First-principles data

* Zr$_{2}$AuAl$_{3}$ (R-3m): r²SCAN V/N 17.7 Å^3/atom
* ordered Sn$_{0.5}$Ge$_{0.4}$Si$_{0.1}$ (Imm2), 4 GPa: PET-OMat-S (machine-learned potential) V/N 27.4 Å^3/atom
* SrTiGe (P4/nmm): AM05 (remark: doubtful) total magnetic moment per atom 0.00 μ_B/atom
* SnHfSiGeO7 (P1), -1.2% uniaxial strain along [001]: PBEsol wavenumber of the lowest-lying optical phonon at the Brillouin zone centre (negative if imaginary) 64.14 1/cm, mean clamped-ion dielectric constant 4.322, isotropically averaged refractive index n(λ → ∞) 2.079
* BaRh$_{3}$B$_{2}$ (P6/mmm): r²SCAN wavenumber of the lowest-lying optical phonon at the Brillouin zone centre (negative if imaginary) 83.74 1/cm
* rhombohedral germanium monotelluride: r²SCAN wavenumber of the lowest-lying optical phonon at the Brillouin zone centre (negative if imaginary) 106.3 1/cm, Tr(κ$_{L}$)/3 at 300 K 3.479 W/mK, lattice thermal conductivity perpendicular to the c axis at 300 K 4.250 W/mK, c-axis κ$_{lat}$ at 300 K 1.936 W/mK, isotopically pure lattice thermal conductivity κ$_{pure}$ at 300 K, averaged over x, y and z 3.582 W/mK; vs experiment: thermal conductivity 2.04 W/(m K) (lattice part), thermal conductivity 3 W/(m K) (1e+21 carriers per cm³, 300 K, lattice part, pristine, p-type), thermal conductivity 4.4 W/(m K)
* Sr4BaO5 (I4/mmm): r²SCAN wavenumber of the lowest-lying optical phonon at the Brillouin zone centre (negative if imaginary) 64.06 1/cm, mean clamped-ion dielectric constant 3.599, isotropically averaged refractive index n(λ → ∞) 1.897, extraordinary minus ordinary refractive index -0.004
* ordered Mg$_{0.75}$Zn$_{0.25}$O (Cmmm), +1.2% (001) biaxial strain: PET-MAD-S 1.6 (machine-learned potential) V/N 9.6 Å^3/atom
* BaPbS2 (Pm): PBEsol computed minimum direct energy gap 1.151 eV
* CdPb$_{2}$Sn$_{2}$Te$_{5}$ (Imm2): SevenNet-l3i5 (machine-learned potential) V/N 33.1 Å^3/atom
* Ti$_{2}$Pt$_{2}$AlSb (I-42d): LDA (remark: doubtful) electron effective mass 0.57 m0
* Ga$_{3}$NPSb (P3m1), 6 GPa: HSEsol computed electronic band gap 0.00 eV
* SnBr2 (C2/m), +0.75% uniaxial strain along [100]: LDA (remark: without LO-TO splitting) highest-frequency Γ mode without LO–TO splitting 160 1/cm
* CaClI (C2/m), +1.5% uniaxial strain along [001]: G0W0+BSE binding energy of the lowest Q = 0 exciton 1.054 eV, n$_{BSE}$(589 nm) 1.858
* rubidium dibromoiodide (R-3m): MS1 V/N 40.7 Å^3/atom
* Ti3VC2 (R-3m): PBEsol wavenumber of the lowest-lying optical phonon at the Brillouin zone centre (negative if imaginary) 167.8 1/cm, phonon-limited basal-plane resistivity at 300 K 39.30 μΩ·cm, ρ$_{ph}$(300 K) along c 44.23 μΩ·cm, λ 0.416, electronic MFP λ$_{e}$ (T = 300 K) 3.639 nm